- the gas-phase reaction NbCl4(OiPr) → NbCl4 + OiPr: a collision-limit estimate on ωB97M-V//PBE0-D3(BJ) (remark: not checked against measurements; unsure, as CCSD(T) disagrees) upper limit of log10 k∞ (k∞ in s⁻¹) at 200 °C -15.1, upper limit of log10 k∞ (k∞ in s⁻¹) at 300 °C -9.0, upper limit of log10 k∞ (k∞ in s⁻¹) at 400 °C -4.8